Calculated properties

Na2CoFeF8 (space group Cmmm)
functional: HSE06
calculated lowest direct bandgap: 3.65 eV